Computed values

At the HSE06 on r2SCAN+rVV10 geometries level, Pca2₁ Hf0.5Zr0.5O2 with 18.8% Tb on cation sites, compensated by vacancies on 4.69% of O sites (stress-free, single Hf13Zr13Tb6O61 special quasirandom structure, lowest-barrier path found without constraints for polarization reversal in 32 formula units) (remark: not checked against measurements; the polar phase is strongly distorted; a more distorted form of the stress-free polar phase is lower) shows an energy barrier for polarization reversal of 63.7 meV per formula unit.
At the DFT-PBEsol level, wurtzite AlN co-doped with B (8.33% of cation sites) and Gd (8.33% of cation sites) (stress-free, single Al40B4Gd4N48 special quasirandom structure, lowest-barrier path found without constraints for polarization reversal in 48 formula units) (remark: not checked against measurements) shows an energy barrier for polarization reversal of 71.6 meV per formula unit.
At the r2SCAN+rVV10 level, wurtzite ZnO with Sn on 2.08% of the cation sites and compensating vacancies on 2.08% of the cation sites (stress-free, one quasi-random Zn46SnO48 cell, lowest unconstrained path found for polarization reversal in 48 formula units) (remark: not checked against measurements) shows an energy barrier for polarization reversal of 55.4 meV per formula unit.
According to DFT-PBEsol, wurtzite GaN co-doped with Zn (16.7% of cation sites) and Ge (16.7% of cation sites) (stress-free, single Ga32Zn8Ge8N48 special quasirandom structure, lowest-barrier path found without constraints for polarization reversal in 48 formula units) (remark: not checked against measurements) has an energy barrier for polarization reversal of 101.3 meV per formula unit.
At the HSE06 on r2SCAN+rVV10 geometries level, Pca2₁ Hf0.25Zr0.75O2 with 12.5% Ga on cation sites, compensated by vacancies on 3.12% of O sites (stress-free, single Zr21Hf7Ga4O62 special quasirandom structure, lowest-barrier path found without constraints for polarization reversal in 32 formula units) (remark: not checked against measurements; the polar phase is strongly distorted) shows an energy barrier for polarization reversal of 81.3 meV per formula unit.
At the DFT-r2SCAN level, wurtzite-phase Al0.67Sc0.33N in which phosphorus occupies 2.08% of the anion positions (σ = 0, Al32Sc16PN47 SQS (one configuration), homogeneous P reversal, wurtzite → h-BN-like → inverted wurtzite) (remark: not checked against measurements) shows an energy barrier for polarization reversal of 126.2 meV per formula unit, a reaction energy of polarization switching, E_final − E_initial, without dopant rearrangement of 12.1 meV per formula unit and a spontaneous polarization Ps (half the switched charge along c) of 107.7 μC cm⁻².
According to DFT-PBEsol, polar orthorhombic (Pca21) Hf0.5Zr0.5O2 with Ba on 3.12% of the cation sites and compensating vacancies on 1.56% of the O sites ((111) film at +3% biaxial strain, one quasi-random Zr16Hf15BaO63 cell, uniform polarization reversal with the polar and spacer layers swapping roles) (remark: not checked against measurements) has an energy barrier for polarization reversal of 53.2 meV per formula unit, a reaction energy of polarization switching, E_final − E_initial, without dopant rearrangement of 10.6 meV per formula unit and a spontaneous polarization Ps (half the switched charge along c) of 41.4 μC cm⁻².
According to DFT-PBEsol, the polar Pca2₁ phase of Hf0.5Zr0.5O2 with 3.12 cat.% Ca and 6.25 cat.% Ta (stress-free, single Zr15Hf14Ta2CaO64 special quasirandom structure, lowest-barrier path found without constraints for polarization reversal in 32 formula units) (remark: not checked against measurements) has an energy barrier for polarization reversal of 51.0 meV per formula unit.